Simulation summary

a-InGaO (In:Ga = 2:1), O atom (bonded to 1 In and 2 Ga; to 2 In and 2 Ga without the defect; 2.14 Å from the defect) at an O vacancy (charge +2; the missing O was bonded to 2 In and 2 Ga; nearest metals Ga at 2.3 Å, Ga at 2.3 Å, In at 2.4 Å, In at 2.4 Å and In at 3.6 Å) by r2SCAN meta-GGA (remark: such values missed their lab check; a learned potential made the glass; the sign means little, as η is near 1) → nuclear quadrupole coupling constant C_Q of ¹⁷O 4.19 MHz, quadrupole asymmetry parameter η 0.97
amorphous mixed oxide of indium, gallium and zinc in the atomic proportions 1:4:1, O atom (bonded to 1 In, 1 Ga and 1 Zn; 3.54 Å from the defect) at an O vacancy holding one H (charge +1; as H on metal; the missing O was bonded to 1 In, 1 Ga and 1 Zn; nearest metals Ga at 2.1 Å, Zn at 2.1 Å, In at 2.7 Å, Ga at 2.7 Å and Zn at 3.1 Å) by LAK on r2SCAN geometries (remark: such values missed their lab check; a learned potential made the glass; the sign means little, as η is near 1) → nuclear quadrupole coupling constant C_Q of ¹⁷O -4.93 MHz
a-InGaO (In:Ga = 1:2), O atom (bonded to 3 Ga; 3.47 Å from the defect) at an O vacancy holding one H (charge +1; as H on metal; the missing O was bonded to 1 In and 3 Ga; nearest metals Ga at 1.9 Å, Ga at 1.9 Å, Ga at 2.4 Å, In at 2.7 Å and Ga at 3.2 Å) by LAK on r2SCAN geometries (remark: such values missed their lab check; a learned potential made the glass) → nuclear quadrupole coupling constant C_Q of ¹⁷O 5.80 MHz
a-InZnO (In:Zn = 1:3), O atom (bonded to 1 In and 3 Zn; 3.53 Å from the defect) at interstitial H (charge -1; as H on metal; nearest metals Zn at 1.6 Å, In at 1.9 Å, Zn at 2.7 Å, Zn at 3.0 Å and Zn at 3.1 Å) by r2SCAN meta-GGA (remark: such values missed their lab check; a learned potential made the glass; usually not the lowest form at this charge) → nuclear quadrupole coupling constant C_Q of ¹⁷O -1.98 MHz, quadrupole asymmetry parameter η 0.58